Computed values

A (0001) film of Mg4IrCu2 (about 14 Å thick (on the ordered crystal's own axes), with In for the outermost Mg) was studied in v2-sregTM (remark: doubtful), where its E_vac − EF equals 4.40 eV.